Simulation summary

With r²SCAN molecular dynamics, we obtain for one impact of a neutral 50 eV Ar atom on Si(100)-(2×1):Br with one Br per dimer Si atom (incident along the normal, aimed at a point 0.1 Å from the highest atom, which is Br, on a line that passes 0.10 Å from Br 2.1 Å above the top and 0.70 Å from Si at the top, slab at 0 K, at the moment of the greatest force on the projectile) (remark: one trajectory, not a mean) a total force on the impinging particle of 120.6 eV/Å, a nearest-neighbour projectile–Br separation d_NN of 1.35 Å, a depth of the incident particle beneath the highest host atom (negative when above) of -3.32 Å and a projectile's kinetic energy of 6.62 eV.
Calculations on one impact of a neutral 6.8 eV Xe atom on pristine platinum (111) surface (incident at 30° from the normal, on a line that passes 1.38 Å from Pt at the top and 1.12 Å from Pt at the top, slab at 0 K, at the moment of the greatest force on the projectile) with r²SCAN molecular dynamics (remark: one trajectory, not a mean) yield a total force on the impinging particle of 12.4 eV/Å, a nearest-neighbour projectile–Pt separation d_NN of 2.15 Å, a depth of the incident particle beneath the highest host atom (negative when above) of -1.88 Å and a projectile's kinetic energy of 2.87 eV.
Calculations on one impact of a neutral 15 eV He atom on pristine tungsten (100) surface (incident along the normal, on a line that passes 1.81 Å from W at the top and 1.89 Å from W at the top, slab at 0 K, at the moment of the greatest force on the projectile) with r²SCAN molecular dynamics (remark: one trajectory, not a mean) yield a total force on the impinging particle of 26.4 eV/Å, a nearest-neighbour projectile–W separation d_NN of 1.25 Å, a depth of the incident particle beneath the highest host atom (negative when above) of 5.55 Å and a projectile's kinetic energy of 1.98 eV.